DFT results

| crystal | symmetry | case | functional | remark | result |
|---|---|---|---|---|---|
| WCl₆/CoSi₂(111), clean surface, Si-Co-Si trilayer termination | - | 0.91 intact molecules per nm² | r2SCAN+rVV10 | not checked against measurements; at best metastable, as a reacted form is lower in r2SCAN+rVV10 | adsorption energy (negative if bound) -1.95 eV |
| c-boron arsenide | - | Ga-for-B substitution (Ga_B), BTE-RTA at 300 K, neutral defect density of 1e20 cm^-3 | HSE06 (partly with r2SCAN force constants) + T-matrix and Boltzmann transport | the same calculation in r2SCAN missed its lab check | phonon frequency (below which 50% of the heat is carried) 4.3 THz; phonon mean free path (below which 50% of the heat is carried) 240 nm |
| Si₃₂P₄O₇₄ model of phosphosilicate glass with one phosphorus atom per eight silicon atoms | - | one CH4 molecule, guest in the most stable position of one cell, its centre 2.99 Å from the nearest atom of the empty glass, nearest guest–host pair H–O at 2.53 Å | rev-vdW-DF2 on r2SCAN+rVV10 geometries | not checked against measurements; the glass is a bond-switching model | solution energy (from the free gas, negative if bound) -0.26 eV |
| amorphous In-Zn oxide (In:Zn = 1:3) | - | O atom (bonded to 1 In and 3 Zn; 3.53 Å from the defect) at interstitial H (charge +1; as a hydroxyl; nearest metals Zn at 2.1 Å, Zn at 2.4 Å, In at 2.6 Å, In at 2.7 Å and Zn at 2.7 Å) | r2SCAN | such values missed their lab check; a learned potential made the glass; includes a lasting rearrangement of the glass; the sign means little, as η is near 1 | quadrupole coupling C_Q of ¹⁷O 1.56 MHz; field-gradient asymmetry η 0.98 |
| low quartz (silicon dioxide) | - | Te-for-O substitution (Te_O), total magnetic moment 2 μB for q = +2 and 1 μB for q = +1, metastable configuration at q = +1 | HSE06 | such energies were too low in their lab check | vertical emission energy if radiative (electron capture at charge +2) 4.39 eV; vertical photoionization energy (electron release from charge +1) 6.62 eV; vertical emission energy if radiative (hole capture at charge +1) 1.20 eV; vertical photoionization energy (hole release from charge +2) 3.43 eV |
| hydroxylated wurtzite ZnO(0001) with 5.6 bridging OH/nm² | - | reaction O-H* + Sn(NMe2)4 → O-Sn(NMe2)3* + HNMe2 (first ligand exchange), 1.08 nm² surface cell | HSE06-D3(BJ)//r2SCAN+rVV10 | r2SCAN+rVV10 missed its lab check on barriers; the polar slab has an unscreened field | activation barrier (from the adsorbed state) 0.26 eV; transition-state energy (relative to the separated reactants) -2.12 eV; reverse barrier (from the adsorbed products) 0.52 eV; overall barrier (largest rise from any state to a later one, desorption included) 0.74 eV |
| SiCl₂I₂(a) → SiClI₂(a) + Cl(a) on the Si-terminated (112) face of the tetragonal polymorph of MoSi₂ | - | - | optB88-vdW//rev-vdW-DF2 | the same calculation in rev-vdW-DF2 missed its lab check; the path may rise further; the barrier may be far too high, as the path may not begin at the reactant's lowest pose; only an estimate, as no saddle converged | energy of the transition state relative to the gas-phase reactant -0.64 eV |
| SiHI₃* dissociation to SiHI₂* + I* over the Ru/Si-terminated CsCl-type RuSi(110) slab | - | - | optB88-vdW//rev-vdW-DF2 | not checked against measurements | reaction energy (each species adsorbed separately) -1.83 eV |
| low-density amorphous structure of InGaZnO₄ at 4.75 grams per cubic centimetre | - | O atom (bonded to 2 In and 1 Ga; 3.78 Å from the defect) at interstitial H (charge -1; as H on metal; nearest metals In at 1.7 Å, Zn at 2.8 Å, Ga at 3.6 Å and Ga at 3.8 Å) | r2SCAN | not checked against measurements; a learned potential made the glass; usually not the lowest form at this charge; without the cell's charged background, about 0.2 eV higher per unit of positive charge; with the core hole its sign may differ | initial-state O 1s binding-energy shift (relative to its element's mean in the defect-free film) -0.29 eV; initial-state O 1s binding-energy shift (relative to the same atom without the defect) -0.05 eV |
| two-atom system of uncharged Cu and Ga in free space | - | lowest electronic state found, unrestricted calculation | scalar-relativistic Hartree-Fock | unlike r2SCAN's | net number of unpaired spins (0.9 Å apart) 4; net number of unpaired spins (1 Å apart) 4; net number of unpaired spins (1.4 Å apart) 2; net number of unpaired spins (1.5 Å apart) 2; net number of unpaired spins (1.6 Å apart) 2; net number of unpaired spins (1.8 Å apart) 2 |
| adsorbate-free cubic-phase TaN(100) with structural distortion | - | surface Ta atom (bonded to 5 N, and to O of the adsorbate; 0.6 Å below the adsorbate-free surface's top heavy atom; one of 2 alike) beside intact adsorbed HCOOH, surface concentration Γ = 0.65 nm⁻² | r2SCAN+rVV10 | the thin slab distorts; the surface is metastable, as it has a lower form; at best metastable, as a reacted form is lower | shortest bond length Ta-N 2.21 Å; longest bond length Ta-N 2.32 Å; bond length Ta-O (to the adsorbate) 2.23 Å |
| RhF5 adsorbed on Rh(111) | - | - | RPBE//rev-vdW-DF2 | the same calculation in rev-vdW-DF2 missed its lab check | adsorption energy (negative if bound) -3.22 eV; formation energy (against Rh(s), HF(g) and H2(g)) 3.17 eV |
| rutile germania | P4₂/mnm, No. 136 | As-for-Ge substitution next to H at an interstitial site (As_Ge–Hᵢ), lowest-energy structure taken separately for each charge | HSE06 | the pair may not be bound; not checked against measurements | relaxation volume (charge +2, Fermi level at the valence band top) 3.3 Å³; relaxation volume (charge +2, Fermi level at the conduction band bottom) 20.2 Å³; slope of the formation energy with tensile biaxial strain in the (001) plane (charge +2, Fermi level at the valence band top) -96 meV/%; slope of the formation energy with tensile strain under uniaxial stress along [100] (charge +2, Fermi level at the valence band top, minimum over orientations) -64 meV/%; slope of the formation energy with tensile strain under uniaxial stress along [100] (charge +2, Fermi level at the valence band top, maximum over orientations) 11 meV/% |
| bare TiN(100) | - | bis(ethylcyclopentadienyl)ruthenium adsorbed on a full inhibitor layer of 3-hexyne (bound by hexyne → C6H9* + ½ H2; 2.8 per nm²), less one molecule per cell,, 1.78 nm² cell | r2SCAN+rVV10 | its electronic state is in doubt | shortest distance from the molecule's H to the surface's Ti 2.81 Å; height of the precursor's Ru above the undisturbed layer's top heavy atom 0.2 Å; net Bader charge of the adsorbed molecule -0.02 e |
| bulk ZrF4 | C2/c | etch reaction ZrF4(s) + 3 C2H6(g) → ZrF(C2H5)3(g) + 3 HF(g) | r2SCAN+rVV10 | - | overall reaction energy per atom removed 10.19 eV |
| wurtzite GaN(0001) thin-film capacitor with its top and bottom Ta(110) electrodes shorted together | - | 8 cation planes thick, bcc Ta strained to fit the film, single domain | LDA on r2SCAN+rVV10 geometries | the same calculation in HSE06 missed its lab check; an interface reacted; carriers spilled into the film in r2SCAN+rVV10, so barriers and fields reflect a pinned band edge, not the interface; in GaN, electron barriers came out too high and hole barriers too low | electron barrier (interface that the polarization points away from) -0.49 eV; electron barrier (interface that the polarization points toward) 0.80 eV; hole barrier (interface that the polarization points away from) 2.43 eV; hole barrier (interface that the polarization points toward) 1.14 eV |
| amorphous oxide with a metal composition of In:Ga:Zn = 2:3:1 | - | metal atom (of those within 4 Å) whose 1s level changes most at interstitial H (charge +1) | r2SCAN ΔSCF | not checked against measurements; a learned potential made the glass | scatter (1σ) of the core-level Ga 2p binding-energy shift (over 5 sites where that is Ga) 0.27 eV |
| magnesium substituting for indium together with added hydrogen near the amorphous HfO₂/amorphous In₂O₃ interface | - | in the amorphous In₂O₃, 3.0 Å away from interface 1 | HISS | one site in one model; includes a wider rearrangement of the stack; not checked against measurements | binding energy (positive if bound) relative to a free H atom (charge +1 before and after) 4.53 eV |
| zinc blende silicon carbide | - | Pd-for-Si substitution (Pd_Si), q = +2, without phonon-carrier scattering | HSE06 (partly with r2SCAN force constants) + T-matrix and Boltzmann transport | the same calculation in r2SCAN missed its lab check on dopants that give free carriers; the defect's scattering is probably a little low; may not be converged in the phonon mesh; rough, as it's largely extrapolated to long waves; from a small supercell, whose images affect the defect strongly | lattice thermal conductivity at 300 K (1e21 defects/cm³) 69.3 W/(m K) |
| Si(001)-(2×1) slab with the remaining surface sites passivated by hydrogen | - | band of the antisymmetric deformation of GeH3 bonded to Ge (2 modes per cell) at the reacting site after the step GeH4(g) → GeH3* + H* (at the two atoms of one dimer (bare Si and bare Ge)), cell area 2.4 nm² | PBEsol | the product may have lower forms | harmonic wavenumber (intensity-weighted mean) 842 cm-1 |
| the transition state of the gas-phase reaction MoH2Cp2 + HOSiH2OSiH2OH → MoH(OSiH2OSiH2OH)Cp2 + H2 | - | singlet path; path: proton relay through the neighboring OH; second reactant: a molecular model of a pair of neighbouring silanols; surface modeled: silica | ωB97X-D3(BJ) | - | magnitude of the imaginary frequency 599 cm-1; Mo-O distance (additional bond between the two reactants) 2.86 Å; Mo-O Mayer bond order (additional bond between the two reactants) 0.19; Mo-H distance (additional bond between the two reactants) 2.37 Å; Mo-H Mayer bond order (additional bond between the two reactants) 0.17; total Hirshfeld charge on the first reactant's atoms 0.63 e |
| Ni(PF₃)₂* → Ni(PF₃)* + PF₃* on Al/Ni-terminated NiAl(110) | - | - | rev-vdW-DF2 | - | Ni-P distance in the transition state (breaking bond) 2.59 Å; magnitude of the transition state's imaginary frequency (rigid slab) 63 cm-1; net Bader charge on the adsorbate in the transition state -0.65 e; zero-point correction to the forward barrier -0.02 eV |
| ScF₃(100) at its fivefold site | - | reaction Sc* + F* + HCOOH(g) → Sc(HCOO)* + HF(g) at a top Sc atom (originally bonded to 5 F), 1.62 nm² surface cell | ωB97M-V//r2SCAN+rVV10 | not checked against measurements | reaction energy of the ligand's uptake -0.82 eV |
| amorphous Ta2O5 with 4.7 OH per nm² | - | reaction [C4H9S]* + MoO2Cl2 → Cl* + [C4H9S]MoO2Cl at a full inhibitor layer of butanethiol (bound by BuSH + OH* → C4H9S* + H2O; 3.1 per nm²), 1.27 nm² cell, gas at 10 Pa | transition-state theory on HSE06-D3(BJ)//r2SCAN+rVV10 | not checked against measurements; an unconfirmed saddle; one patch of a glass that a learned potential made; the slab has a lower form; with estimated vibrations | log10 of the net rate per site in s⁻¹, ignoring competing reactions (250 °C) 3.8; log10 of the net rate per site in s⁻¹, ignoring competing reactions (400 °C) 2.7; log10 of the net rate per site in s⁻¹, ignoring competing reactions (550 °C) 2.0 |